DFT results

Task: estimate the DFT (r2SCAN) result for a (100)-oriented surface of LuSeO3F in P2_1/m (slab thickness = 8.5 Å).
Answer: ionization energy 7.66 eV

Task: estimate the rVV10 result for a sheet of SbSeCl in R-3m (5 layers) (remark: doubtful).
Answer: ionization energy 6.42 eV